- monoclinic BiSrO3: hybrid DFT (HSE06) minimum first-shell distance around Bi 2.108 Å, largest Bi–ligand distance in the first coordination shell 2.332 Å